First-principles data

| formula | symmetry | system | functional | calculated band gap [eV] |
|---|---|---|---|---|
| Mg<sub>2</sub>BaO<sub>3</sub> | Immm, No. 71 | under 12 GPa pressure | DD-r²SCANH | 6.04 |